DFT results

formula; symmetry; theory; result
MgRh2Sb; P4/mmm, #123; r2SCAN; "Rh-4d N(E_F) per eV per Rh atom 0.34; Sb-5s N(E_F) per eV per Sb atom 0.069; Sb-5p N(E_F) per eV per Sb atom 0.24"
Sr2CaPt; Cmcm, #63; r2SCAN+rVV10; ρ × λ (worst axis) 64.1 ×10⁻¹⁶ Ω m²
C7H6ClNO2; P-1; r2SCAN+rVV10; "magnitude of the Cl quadrupole coupling constant 67.4 MHz; highest Cl NQR frequency 33.9 MHz"
BaRhZnGa; R3m; r2SCAN; "volume-normalised absorption cross-section of a small spherical particle in water over 400–700 nm 29 μm²/μm³; volume-normalised absorption cross-section of a small spherical particle in water over 700–1350 nm 5.8 μm²/μm³"
Hf4CoP; P4/mcc, #124; r2SCAN; volume per atom 17.8 Å³/atom
Ti5Ir3; P4/mmm, #123; r2SCAN; "reflectance (λ = 450 nm) 53 %; reflectance (λ = 550 nm) 58 %; reflectance (λ = 633 nm) 56 %; reflectance (λ = 650 nm) 56 %"
Hf3Rh2Pd; Cmmm, #65; r2SCAN; "L* (CIELAB colour) 74; colour parameter a* 6; CIELAB yellow-blue coordinate b* 24; CIE 1976 a,b chroma 25"
Ba2InTiO6; Fm-3m, #225; HSE06; maximum absolute local magnetic moment on O (atomic-sphere integration) 0.18 μ_B